First-principles data

| Crystal | Space group | Method | Result | experimental value |
|---|---|---|---|---|
| Na2ZnO2 | P21/c, No. 14 | hybrid DFT (HSE06) | theoretical least direct gap 2.88 eV | - |
| Bi2CoO5 | Cmc21, No. 36 | r2SCAN+U | theoretical least direct gap 1.23 eV | - |
| Ca2IrN3 | I4mm, No. 107 | DFT-PBE | density 5.51 g/cm³; energy above competing phases -4 meV/atom; cohesive energy 5.05 eV/atom; states at Fermi level 0.04 per eV per atom | - |
| Ni5Al3Si2 | R-3m, No. 166 | DFT-PBE | formation energy -0.56 eV per atom | - |
| ordered K0.5Na0.5InTe2 | I422, No. 97 | DFT-PBEsol | volume 31.7 Å³ per atom | - |
| LaZn3 | Cmcm, No. 63 | DFT-PBE | shear modulus 21 GPa; Young's modulus 56 GPa | - |
| SiC | P-3m1, No. 164 | DFT-PBE | formation energy -0.09 eV per atom | SiC (β, cubic, F-43m): formation enthalpy -65.3 kJ/mol (298 K) |
| SnP4F2 | Pm, No. 6 | DFT (r2SCAN) | electronic permittivity 8.58 | - |